First-principles data

## CaIrO3 (space group Cmcm), N substituting for O (5-fold site), 1 in 18
PBEsol results
remark: doubtful
substitution energy: 2.74 eV